Calculated properties

1. tetragonal Ni₃PtY₂Si₄ (P4̄m2, no. 115): r2SCAN DOS within ~0.4 eV of E_F 0.445 states/eV per atom
2. Ni2Se3 (R-3c), (0001) surface, 7.8 Å film: PBEsol DOS within ~0.4 eV of E_F 0.694 states/eV per atom